r2SCAN on HSE06 geometries gives a N–vacancy defect pair (N(O)–V(Mg)) in MgO (charge -1, spin 1, about C2v symmetry, nucleus: O with 6 Mg at 2.09 to 2.11 Å, 3.01 Å from the atom with the most spin, mean of 2 alike) an integrated spin magnetization in the atom's Voronoi volume of -0.004 electrons. r2SCAN meta-GGA predicts that Hf at the Cu/TiN coincidence phase boundary with (111) planes facing each other and Ti-terminated TiN (site of lowest segregation energy, one solute atom per 0.66 nm², near-coincidence match of 4:3 surface cells, in-plane rotation 30°, misfit accommodated by straining TiN -2.4% and -2.4%) (remark: an idealized interface, with no sites tried inside the TiN) has a smallest Hf-Cu spacing around the Hf solute of 2.55 angstrom, a smallest Hf-Ti spacing around the Hf solute of 2.64 angstrom, a Bader partial charge of the Hf impurity atom of 1.17 e, a Hirshfeld magnetic moment of the Hf solute of 0.00 Bohr magnetons and an atomic volume of the Hf solute (Voronoi) of 13.9 Å³. r2SCAN with semicore states predicts that an In atom (bonded to 6 O at 2.05 to 2.36 Å) in amorphous In2O3 (defect-free, quenched sample 6) (remark: such values missed their lab check, which had only other elements; a learned potential made the glass) has a ¹¹⁵In NMR quadrupolar coupling parameter C_Q of 216 MHz. rev-vdW-DF2 on r2SCAN+rVV10 geometries predicts that the reaction Si-CH3 + CH3OH → Si-OCH3 + CH4 of one molecule with one Si-CH3 bond in porous organosilicate glass (SiCOH) with two methyl groups to three Si (modelled as Si27C18O45H54) (at one 1.84 Å bond picked as typical, with the attacked Si bonded to 3 O and 1 C, and the leaving C to 3 H and 1 Si at angles of 109°, 111° and 112° to the bond) (remark: the same calculation in r2SCAN+rVV10 missed its lab check on reaction energies; the glass is a bond-switching model) has a reaction energy E_rxn (w.r.t. the isolated molecule and bare glass, by-product outgassed, negative if downhill) of -1.17 eV. r2SCAN meta-GGA gives vacancy-mediated Cu diffusion in AlOs (space group Pm-3m) (Os-site substitutional–vacancy pair, vacancy also on the Os site) a net Bader charge of the Cu atom in the transition state of -0.62 e, a local magnetic moment on Cu in the transition state of 0 Bohr magnetons, a relaxation volume at the saddle point of 1.7 Å³, a d_min(Cu-Al) at the TS of 2.61 angstrom and a d_min(Cu-Os) at the TS of 2.91 angstrom. r2SCAN+rVV10 predicts that indium-doped tetragonal HfO₂ (space group P42/nmc) with In on 6.25% of its cation sites and compensating vacancies on 1.56% of its O sites (film constrained in plane to the (111) net of the polar phase, biaxially strained by 0%, own lowest-energy orientation, alloy modeled by one Hf₃₀In₂O₆₃ SQS) (remark: the tetragonal cell is distorted, and is tetragonal only on average) has an average QTAIM atomic charge of O of -1.36 e. rev-vdW-DF2 predicts that H loss from cyclo[CH₂CH₂CH₂CH₂CH]* to the surface, giving cyclo[CH₂CH₂CH₂CHCH]* + H*, on Pt(111) (remark: not checked against measurements) has a reaction energy at infinite separation of the adsorbed species of -0.44 eV. harmonic transition-state theory on RPBE//rev-vdW-DF2 predicts that the loss of one H atom from adsorbed Mo(CH₂CHCHCH₂)₃ to the Mo(110) surface, leaving Mo(CH₂CHCHCH₂)₂(CH₂CHCCH₂)* and H*, at an oxygen precoverage of 11.4 atoms per nm² (1.75 nm² surface supercell) (remark: the layer has a lower arrangement that the search missed; the barrier may be far too high, as the path may not begin at the reactant's lowest pose; the layer rearranges into a higher form than its reference, and a lower one may exist; may be too fast, as any rise to the separated fragments isn't counted) has a log10(kf/s⁻¹) at 200 °C of -1.7, a log10(kf/s⁻¹) at 300 °C of 1.0 and a log10(kf/s⁻¹) at 400 °C of 2.9. harmonic transition-state theory on optB88-vdW//rev-vdW-DF2 gives the reaction CH3CH2I* → C2H5* + I* on Rh(111) precovered with 6.0 Cl per nm² (1.01 nm² cell) (remark: the same calculation in rev-vdW-DF2 missed its lab check on clean surfaces' barriers) a log10(kf/s⁻¹) at 200 °C of 3.2, a log10(kf/s⁻¹) at 300 °C of 4.8, a log10(kf/s⁻¹) at 400 °C of 5.9 and a log10 of the reverse rate coefficient in s⁻¹ per surface site at 300 °C, for unit coverages of the reacting species of -1.3. optB88-vdW//rev-vdW-DF2 predicts that the gas-to-solid reaction forming one NiSi₂(s) from Ni(PF₃)₄(g) and 2 SiH₂Cl₂(g), with 4 PF₃(g) and 4 HCl(g) as by-products (remark: this method missed its lab check, putting depositions too far uphill) has a Gibbs reaction energy at 200 °C, all gases at 1 bar each of 0.34 eV and a Gibbs reaction energy at 300 °C, all gases at 1 bar each of -0.37 eV. HSE06 hybrid DFT gives Li on Zn's site in MgZn7Se8 (space group F-43m) (an ordered alloy, on the 4b site with 4 Se neighbours at a mean 2.47 Å) (remark: a charge may not be stable; the host's gap may be too narrow; not checked against measurements) a (0/+) charge transition level above the VBM of 0.09 eV and a donor ionization energy (0/+) of 2.41 eV. RPBE//rev-vdW-DF2 gives the reaction HfF2* + H* → HfF* + HF* on Si-terminated HfSi(210) (axes b < c < a) (remark: this method puts whole depositions too far uphill) a reaction energy at infinite separation of the adsorbed species of 1.93 eV.